According to r²SCAN on HSE06 geometries, the complex formed by a Cl-on-O substitution and a F-on-O substitution (Cl_O–F_O) in α-alumina (charge -1, spin 1/2, about C1 symmetry, nucleus: O with 4 Al at 1.83 to 2.14 Å, 3.34 Å from the atom with the most spin) (remark: this charge is never the stable one) has a ¹⁷O C_Q of 2.89 MHz and a spin density integrated over the atom's Voronoi cell of 0.034 electrons.
At the r²SCAN on HSE06 geometries level, the complex formed by a Ba-on-Hf substitution and a S-on-O substitution (Ba_Hf–S_O) in m-hafnium oxide (charge +1, spin 1/2, on the O site with 3 Hf at a mean 2.08 Å, about C1 symmetry, nucleus: O with 4 Hf at 2.12 to 2.29 Å and 1 O at 2.44 Å, 2.78 Å from the atom with the most spin) (remark: this charge is never the stable one) shows a ¹⁷O C_Q of -1.17 MHz and a spin density integrated over the atom's Voronoi cell of 0.015 electrons.
According to HSE06 hybrid DFT, a Nb-on-Zr substitution (Nb_Zr) in monoclinic zirconia (charge 0, spin 1/2, about C1 symmetry, nucleus: O with 1 Nb at 2.13 Å and 3 Zr at 2.16 to 2.27 Å, 2.13 Å from the atom with the most spin) (remark: the sign means little, as η is near 1) has a ¹⁷O C_Q of 1.16 MHz and a η of 0.91.